Simulation summary

Crystal; Symmetry; Theory; Volume [Å³/atom]
Cd2PI; I-42d; r2SCAN; 32.2
Os4ZnAl6Si; P1; r2SCAN; 13.6
Zn5InGaO8; P2/m; r2SCAN; 11.8
ZrCu2As2; P-3m1; r2SCAN; 17.1
AgInV2O7; C2; HSE06; 14.1
La6AsS5; C2/m; r2SCAN; 26.2
RuTeS; Pmn21; r2SCAN+rVV10; 19.0
Cr2GeB2; P-4m2; r2SCAN; 10.1